First-principles data

With DFT (PBE), we obtain for a neutral scandium vacancy (3-fold site) in Sc$_2$SeTe$_2$ [No. 187] (supercell of 35 atoms) an average outward displacement of the defect's nearest neighbors of -0.250 Å and a max. displacement of host atoms of 0.291 Å.
With DFT (r2SCAN), we obtain for a neutral Al vacancy in Y2ScAlN4 [R3m] (32-atom cell) an average outward displacement of the defect's nearest neighbors of 0.138 Å and a max. displacement of host atoms of 0.162 Å.
With DFT (r2SCAN), we obtain for neutral beryllium on the titanium site (next to 6 Be, 2 Ga and 6 Ti) in Be$_2$GaTi$_3$ [No. 164] (supercell of 36 atoms) an average outward displacement of the defect's nearest neighbors of -0.117 Å and a max. displacement of host atoms of 0.300 Å.
With rev-vdW-DF2, we obtain for a neutral Se-on-Mo antisite in WMoS2Se2 [P-6m2] (24-atom cell) an average outward displacement of the defect's nearest neighbors of 0.150 Å and a max. displacement of host atoms of 0.229 Å.
With DFT (PBE), we obtain for neutral cobalt on the germanium site in ordered CoGe$_{0.25}$Si$_{0.75}$ [No. 146] (supercell of 32 atoms) an average outward displacement of the defect's nearest neighbors of -0.029 Å and a max. displacement of host atoms of 0.098 Å.
With DFT (PBEsol), we obtain for a neutral nitrogen vacancy (site 1 of 4) in Al$_2$Ga$_3$InN$_6$ [No. 146] (supercell of 24 atoms) an average outward displacement of the defect's nearest neighbors of -0.013 Å and a max. displacement of host atoms of 0.088 Å.
Calculations on a neutral titanium vacancy in ordered Hf$_{0.75}$Ti$_{0.25}$N [No. 221] (supercell of 32 atoms) with DFT (PBE) yield an average outward displacement of the defect's nearest neighbors of 0.099 Å and a max. displacement of host atoms of 0.099 Å.
With DFT (PBEsol), we obtain for a neutral yttrium vacancy in rock-salt yttrium arsenide (supercell of 32 atoms) an average outward displacement of the defect's nearest neighbors of 0.009 Å and a max. displacement of host atoms of 0.026 Å.
With DFT (PBEsol), we obtain for a neutral Se vacancy (site 2 of 2) in Cd3S2Se [Cm] (36-atom cell) an average outward displacement of the defect's nearest neighbors of -0.340 Å and a max. displacement of host atoms of 0.702 Å.
With DFT (PBEsol), we obtain for a neutral sodium vacancy in As$_2$CoMnNa$_2$ [No. 115] (supercell of 24 atoms) (remark: doubtful) an average outward displacement of the defect's nearest neighbors of -0.032 Å and a max. displacement of host atoms of 0.112 Å.
With DFT (r2SCAN), we obtain for neutral palladium on the copper site in B2 CuPd (supercell of 32 atoms) an average outward displacement of the defect's nearest neighbors of 0.059 Å and a max. displacement of host atoms of 0.059 Å.
With DFT (PBEsol), we obtain for a neutral Ni vacancy in NiAs2 [P-1] (30-atom cell) an average outward displacement of the defect's nearest neighbors of -0.114 Å and a max. displacement of host atoms of 0.203 Å.
With DFT (LDA), we obtain for neutral tellurium on the selenium site in BiSeTeTl [No. 160] (supercell of 28 atoms) an average outward displacement of the defect's nearest neighbors of 0.118 Å and a max. displacement of host atoms of 0.181 Å.
With DFT (PBEsol), we obtain for a neutral carbon vacancy (next to 6 Ta) in C$_4$Ta$_3$Zr [No. 221] (supercell of 32 atoms) an average outward displacement of the defect's nearest neighbors of 0.125 Å and a max. displacement of host atoms of 0.125 Å.
Calculations on a neutral nitrogen vacancy (site 1 of 4) in CHf$_2$N$_2$Ti [No. 156] (supercell of 36 atoms) with DFT (PBE) yield an average outward displacement of the defect's nearest neighbors of 0.101 Å and a max. displacement of host atoms of 0.166 Å.
With DFT (PBEsol), we obtain for neutral tellurium on the gallium site in rock-salt gallium telluride [No. 225] (supercell of 32 atoms) an average outward displacement of the defect's nearest neighbors of 0.131 Å and a max. displacement of host atoms of 0.131 Å.
With DFT (PBEsol), we obtain for a neutral Y-on-Ga antisite in YGa3 [P63/mmc] (24-atom cell) an average outward displacement of the defect's nearest neighbors of 0.040 Å and a max. displacement of host atoms of 0.320 Å.
Calculations on a neutral aluminum vacancy (next to 1 As and 3 Sb) in ordered AlAs$_{0.5}$Sb$_{0.5}$ [No. 160] (supercell of 28 atoms) with DFT (r2SCAN) yield an average outward displacement of the defect's nearest neighbors of -0.293 Å and a max. displacement of host atoms of 0.359 Å.
Calculations on a neutral aluminum vacancy (3-fold site) in Al$_3$C$_3$Sc [No. 194] (supercell of 42 atoms) with DFT (PBEsol) yield an average outward displacement of the defect's nearest neighbors of 0.004 Å and a max. displacement of host atoms of 0.118 Å.
With DFT (r2SCAN), we obtain for neutral cadmium on the zinc site (site 2 of 2) in ordered Cd$_{0.5}$Zn$_{0.5}$O [No. 156] (supercell of 32 atoms) an average outward displacement of the defect's nearest neighbors of 0.169 Å and a max. displacement of host atoms of 0.185 Å.
Calculations on a neutral vanadium vacancy in rutile vanadium dioxide (supercell of 24 atoms) with DFT (PBEsol) yield an average outward displacement of the defect's nearest neighbors of 0.117 Å and a max. displacement of host atoms of 0.294 Å.
With DFT (PBE), we obtain for neutral nitrogen on the aluminum site (site 2 of 2) in Al$_2$GaN$_3$ [No. 36] (supercell of 24 atoms) an average outward displacement of the defect's nearest neighbors of 0.014 Å and a max. displacement of host atoms of 0.341 Å.
With DFT (PBEsol), we obtain for a neutral O vacancy in InLiO [P4/mmm] (24-atom cell) an average outward displacement of the defect's nearest neighbors of 0.162 Å and a max. displacement of host atoms of 0.199 Å.
With DFT (r2SCAN), we obtain for a neutral carbon vacancy (site 1 of 3) in C$_3$W$_2$Zr$_2$ [No. 160] (supercell of 28 atoms) an average outward displacement of the defect's nearest neighbors of 0.014 Å and a max. displacement of host atoms of 0.043 Å.